Simulation summary

- ordered TiSi0.5Ge0.5 [C2/m], (100) surface, t_film = 8.7 Å: r2SCAN WF 3.72 eV
- CdCuSe2 [R3m], (11-20) surface, t_film = 6.0 Å: PBEsol WF 5.50 eV
- PdNiGe2 [Pmn2_1], (100) surface, t_film = 3.5 Å: PBEsol WF 4.87 eV
- Ga3AsSb2 [I-4m2], (100) surface, t_film = 6.3 Å: LDA (remark: doubtful) WF 4.84 eV
- NbW [Cmmm], (010) surface, 4.5 Å film: LDA WF 4.80 eV
- Cu4S3O, ultrathin sheet: PBE WF 4.93 eV
- TaVRu2 [P4/mmm], (110) surface, t_film = 8.3 Å: PBEsol WF 4.81 eV
- ordered Ge2PBr0.5Cl0.5, C substituting for P (site 1 of 2) in a sheet, x_C = 25%: PBE (remark: doubtful) WF 5.20 eV
- Mn3Pt [P6_3/mmc], (10-10) surface, t_film = 8.9 Å: r2SCAN (remark: doubtful) WF 4.96 eV
- GaSbTe3 [R3m], ultrathin sheet, 2 layers thick: PBE+D3(BJ) (remark: doubtful) WF 4.50 eV
- ordered W0.6Mo0.4 [Fmmm], (010) surface, t_film = 4.5 Å: optB88-vdW WF 4.69 eV
- Ta2Co [I4/mcm], (101) surface, t_film = 9.5 Å: PBEsol WF 4.37 eV